## isolated system of one neutral potassium atom and one neutral selenium atom, lowest electronic state found, relative to the separate atoms
scalar-relativistic r2SCAN results
remark: not checked against measurements
pair interaction energy at an interatomic distance of 1.1 Å: 78.70 eV
pair interaction energy at an interatomic distance of 1.2 Å: 51.81 eV
pair interaction energy at an interatomic distance of 1.3 Å: 34.46 eV
pair interaction energy at an interatomic distance of 1.4 Å: 23.32 eV
pair interaction energy at an interatomic distance of 1.5 Å: 16.01 eV
pair interaction energy at an interatomic distance of 1.6 Å: 10.83 eV

## CH3C(CH2)CH3 adsorbed on W(110)
detailed balance with unit sticking on rev-vdW-DF2 results
remark: this method missed its lab check on binding energies
log10 of the desorption rate constant in s⁻¹ at 200 °C: -0.6
log10 of the desorption rate constant in s⁻¹ at 300 °C: 2.6
log10 of the desorption rate constant in s⁻¹ at 400 °C: 4.9

## non-crystalline InGaZnO4, O atom (bonded to 2 In and 1 Ga; 3.79 Å from the defect) at an O vacancy (charge +2; the missing O was bonded to 2 In and 1 Zn; nearest metals In at 2.0 Å, In at 2.1 Å, Zn at 2.8 Å, Zn at 3.5 Å and Ga at 3.6 Å)
LAK on r2SCAN geometries results
remark: such values missed their lab check; a learned potential made the glass; includes a lasting rearrangement of the glass
¹⁷O C_Q: 3.98 MHz

## isolated system of one neutral fluorine atom and one neutral barium atom, lowest electronic state found, relative to the separate atoms
scalar-relativistic CCSD(T) results
remark: not checked against measurements
pair interaction energy at an interatomic distance of 0.6 Å: 557.9 eV
pair interaction energy at an interatomic distance of 0.7 Å: 344.6 eV
pair interaction energy at an interatomic distance of 0.8 Å: 211.3 eV
pair interaction energy at an interatomic distance of 0.9 Å: 125.9 eV
pair interaction energy at an interatomic distance of 1 Å: 74.21 eV
pair interaction energy at an interatomic distance of 1.1 Å: 43.45 eV

## gaseous SiH2
ωB97X-D3(BJ) results
magnitude of the dipole moment: 0.27 D

## wurtzite AlN with Mg on 25% of the cation sites and Si on 25% of the cation sites, stress-free, one quasi-random Al24Mg12Si12N48 cell
DFT (PBEsol) results
remark: not checked against measurements
a: 3.134 Å
unit-cell dimension along the c axis: 4.992 Å

## alpha-GaN, silicon atom occupying a gallium lattice site paired with a vacant gallium site, charge 0, spin 1, about C1 symmetry, nucleus: Si with 4 N at 1.70 to 1.80 Å, part of the defect, 5.15 Å from the atom with the most spin
HSE06 hybrid DFT results
remark: the ground state is unsure
site spin magnetisation (Voronoi-cell integration): 0.000 electrons

## diamond-cubic Ge (Fd-3m), As on Ge's site next to B on Ge's site, at the measured lattice, charge 0, atom: As with 1 B at 2.18 Å and 3 Ge at 2.52 Å, part of the defect
HSE06 ΔSCF on r2SCAN geometries results
remark: such values missed their lab check; one k-point can split like atoms by about 0.3 eV
ΔE_B(As 3d) relative to As_Ge (q = +1): -0.21 eV

## a-InGaZnO (In:Ga:Zn = 3:1:1), O atom (bonded to 3 In and 1 Ga at 1.87 to 2.30 Å), defect-free, quenched sample 3
LAK on r2SCAN geometries results
remark: such values missed their lab check; a learned potential made the glass
¹⁷O C_Q: 2.61 MHz

## freestanding HfO2 membrane with (110) faces and 7 cation layers, derived from the cubic Fm-3m polymorph, bare, held to its symmetry
HSE06 on r2SCAN+rVV10 geometries results
remark: not checked against measurements
E(parent bulk) − E(monoclinic P21/c bulk): 237.2 meV per cation

## LiO3Ta (#161), LiNbO3-type structure, in shear on (11-20) along [1-100], other stresses relaxed
r2SCAN meta-GGA results
remark: not checked against measurements; in r2SCAN an instability sets in before the peak
engineering shear strain γ at the ideal shear strength: 17.5 %

## Al(N(CH3)2)Cl2* on Al/Ir-terminated IrAl(110)
detailed balance with unit sticking on RPBE//rev-vdW-DF2 results
remark: the same calculation in rev-vdW-DF2 missed its lab check on binding energies
log10 of the desorption rate constant in s⁻¹ at 200 °C: 6.6
log10 of the desorption rate constant in s⁻¹ at 300 °C: 8.6
log10 of the desorption rate constant in s⁻¹ at 400 °C: 10.0

## hydroxylated monoclinic ZrO2(-111), with 4.5 bridging OH per nm², reaction O-H* + SiMe3(NMe2) → O-SiMe3* + HNMe2 (SiMe3(NMe2) = (dimethylamino)trimethylsilane), 1.33 nm² cell
ωB97M-V//r2SCAN+rVV10 results
remark: r2SCAN+rVV10 missed its lab check on barriers
E_TS relative to the separated reactants: -0.35 eV

## single Cl-for-Ni substitution 4.0 Å under the mixed Ni–Si termination of NiSi(111), axes b < a < c, Cl relaxes off the site
rev-vdW-DF2 results
remark: metastable, as a structure with a displaced host atom lies over 1 eV lower
height of the chlorine atom over the uppermost atoms of the pristine surface: -3.51 Å
deviation of the chlorine atom from the regular lattice position: 0.82 Å
Cl–Ni NN distance: 2.17 Å
Cl–Si NN distance: 2.34 Å
Bader effective charge of Cl: -0.78 e
maximum atomic displacement d_max in the host: 0.97 Å

## reaction Mo(PhEt)2(g) + 22/3 (CH3)2NNH2(g) → Mo(s) + 22/3 CH3NCH2(g) + 22/3 HCN(g) + 26/3 CH4(g), PhEt: ethylbenzene
RPBE//rev-vdW-DF2 results
remark: this method missed its lab check, putting depositions too far uphill
electronic contribution to the reaction energy: 0.31 eV
free energy change of the reaction at 200 °C, 1 bar of each gas: -13.05 eV
free energy change of the reaction at 300 °C, 1 bar of each gas: -15.46 eV
free energy change of the reaction at 400 °C, 1 bar of each gas: -17.87 eV

## (111)-oriented Ni2Si surface (#62), outer planes as cut: Ni/Ni/Ni/Ni at depths of 0.0/0.2/0.3/0.5 Å, axes: 5.0 × 3.7 × 7.0 Å
optB88-vdW//rev-vdW-DF2 results
remark: not checked against measurements
surface energy σ (at mid-range chemical potentials): 2.34 J m⁻²

## electron-induced cleavage of a free Ru(CO)(N2) molecule into neutral Ru(CO), the N2⁺ fragment ion and 2 outgoing electrons
PBE0-D3(BJ)//ωB97X-D3(BJ) results
remark: not checked against measurements
thermodynamic threshold energy at 0 K: 16.69 eV

## SrPtSn (Pnma), r2SCAN structure, axes b < a < c
HSE06 hybrid DFT results
Sharvin conductance per unit area through the (111) plane: 0.328 ×10¹⁵ S/m²

## dissociation of adsorbed Al(C2H5)3Cl into adsorbed Al(C2H5)3 and Cl on the Al/Ni-terminated NiAl(110) surface
rev-vdW-DF2 results
remark: this method puts whole depositions too far uphill
reaction energy E_rxn, non-interacting separate adsorbates: -0.17 eV

## Au7Rb3 (#65), r2SCAN structure, axes a < c < b
LAK results
average Fermi velocity: 8.25 ×10⁵ m/s

## the reaction C2H4* → CH2CH* + H* on Rh(111) precovered with 4.0 C per nm², 1.01 nm² cell
rev-vdW-DF2 results
remark: this method missed its lab check on clean surfaces' barriers
activation energy (E_a) relative to the adsorbed reactant state: 0.57 eV
activation barrier for the back reaction starting from separately adsorbed products: 0.42 eV
ΔE_TS relative to the clean surface (gas-phase reference for both): 0.28 eV

## pristine (100) surface of TiN, MoCl5 adsorbed on a full inhibitor layer of bis(dimethylamino)dimethylsilane (bound by SiMe2(NMe2)2 → SiC4H12N* + C2H6N*; 1.1 per nm²), less one molecule per cell,, 1.78 nm² cell
transition-state theory on rev-vdW-DF2//r2SCAN+rVV10 results
remark: not checked against measurements; with estimated vibrations
Arrhenius activation energy of molecular desorption at 400 °C: 5.82 eV
base-10 logarithm of the rate constant for desorption of the intact molecule in s⁻¹ at 250 °C: -36.9
base-10 logarithm of the rate constant for desorption of the intact molecule in s⁻¹ at 400 °C: -24.3
base-10 logarithm of the rate constant for desorption of the intact molecule in s⁻¹ at 550 °C: -16.4

## loss of one H atom from adsorbed HCN to the surface, forming CN* and H*, on Si-terminated CoSi2(111)
RPBE//rev-vdW-DF2 results
remark: not checked against measurements
reaction energy E_rxn, non-interacting separate adsorbates: 0.26 eV

## AlN(10-10), with one F on each top Al and one H on each top N, after adsorbing 8.6 HF per nm², reaction HF(g) → HF(surface, split or whole), 0.93 nm² cell
RPBE//r2SCAN+rVV10 results
remark: not checked against measurements; a rebuilt layer, which a real surface needn't reach
ΔE_r averaged over coverage from 0 to this value: -1.01 eV
avg. reaction energy, initial coverage 6.5 nm⁻², final coverage as stated: -1.44 eV